First-principles data

WHfS₄, sheet by r2SCAN → density of states within about 0.2 eV of the Fermi level 0.469 states/eV per atom
K₄SrSe₂F₂ (P4/mmm), -1.2% uniaxial strain along [001] by LDA → energy relative to the unstrained cell 0.093 meV/atom, uniaxial stress, positive in tension -0.086 GPa